formula & space group & functional & undoped electrical conductivity over relaxation time along the a axis at 600 K [×10¹⁸ per Ω m s] & undoped electrical conductivity over relaxation time along the a axis at 900 K [×10¹⁸ per Ω m s] & intrinsic electrical conductivity in the b direction divided by the relaxation time at 600 K [×10¹⁸ per Ω m s] & intrinsic electrical conductivity in the b direction divided by the relaxation time at 900 K [×10¹⁸ per Ω m s] & σ$_{cc}$/τ at zero doping and T = 600 K [×10¹⁸ per Ω m s] & σ$_{cc}$/τ at zero doping and T = 900 K [×10¹⁸ per Ω m s] \\
\hline
ZnSnAsP & I2$_{1}$2$_{1}$2$_{1}$, no. 24 & HSE06 + spin-orbit coupling & 4.8e-05 & 0.0038 & 4.9e-05 & 0.0038 & 4.5e-05 & 0.0035 \\